formula & space group & case & theory & remark & surface energy [J/m²] & measured \\
\hline
orthorhombic ScInN₂ & Pmmn, No. 59 & (0 1 0) slab, 4.6 Å film & DFT (LDA) & doubtful: it includes the strain energy of another functional's geometry & 1.19 & - \\
trigonal GaInAsBi & P3m1, No. 156 & (112̄0) slab, 6.5 Å film & PET-OMat-S (machine-learned potential) & - & 0.32 & - \\
Ag & - & (3 1 1) slab, 12.5 Å film & DFT-PBE & - & 0.85 & Ag (Fm-3m): mean surface energy = 1.1 J/m² \\
wurtzite InSb & P6₃mc, No. 186 & (101̄0) slab, 12.1 Å film & DFT-PBE & - & 0.31 & - \\
orthorhombic ZrTa₄C₅ & Immm, No. 71 & (0 1 0) slab, 9.0 Å film & DFT-PBE & - & 1.52 & - \\
TaNbAsP & Imm2 & (100) surface, 5.1 Å film & DFT-PBE & - & 2.40 & - \\
trigonal CaMg₂Sb₂ & P3̄m1, No. 164 & (0001) slab, 22.4 Å film & DFT-PBEsol & - & 0.59 & - \\
monoclinic InScO₃ & C2/m, No. 12 & (1 0 0) slab, 11.5 Å film & DFT (LDA) & doubtful: it includes the strain energy of another functional's geometry & 1.22 & - \\
orthorhombic HInO₂ & Pmn2₁, No. 31 & (1 0 0) slab, 10.0 Å film & PBE+D4 & doubtful: it includes the strain energy of another functional's geometry & 1.34 & - \\
hexagonal Re & P6₃/mmc, No. 194 & (0001) slab, 15.7 Å film & EAM (force field) & - & 2.25 & - \\
tetragonal Ga₄AlPAs₄ & I4̄m2, No. 119 & (1 0 0) slab, 4.0 Å film & MACE-MPA-0 (machine-learned potential) & - & 0.56 & - \\
tetragonal LaMn₂Si₂ & I4/mmm, No. 139 & (1 0 1) slab, 11.1 Å film & BLYP & doubtful: it includes the strain energy of another functional's geometry & 1.22 & - \\
Ga3As2Sb & P3m1 & (11-20) surface, 8.3 Å film & PBE+D3(BJ) & doubtful: it includes the strain energy of another functional's geometry & 0.69 & - \\
monoclinic Mg₄SeTe₃ & Cm, No. 8 & (0 1 0) slab, 6.8 Å film & DFT-PBE & - & 0.32 & - \\
MgCdSe2 & P63mc & (10-10) surface, 3.7 Å film & PET-OMAD-S (machine-learned potential) & - & 0.34 & - \\
hcp Pd & - & (101̄0) slab, 7.1 Å film & DFT-PBEsol & doubtful: the cells may differ in a second way, such as a distortion that only some of them made, so their differences needn't come from the stated change & 1.71 & Pd (fcc, Fm-3m): mean surface energy = 2.1 J/m² \\